Calculated properties

Task: estimate the HISS result for hexagonal SrNiP [P-6m2, #187] (keeping the SrPtP lattice) (remark: without LO-TO splitting).
Answer: highest optical phonon frequency at Γ 245 cm⁻¹